Calculated properties

Within RPBE//rev-vdW-DF2, the reaction CHOH* → CH* + OH* on Mo(111) is found to have an activation barrier from the adsorbed reactant of 0.25 eV. the loss of one H atom from adsorbed CH3CH2CH2CH2 to the Ru(10-15) surface, leaving CH3CH2CH2CH* and H* was studied in RPBE//rev-vdW-DF2, where its activation barrier from the adsorbed reactant equals 0.52 eV.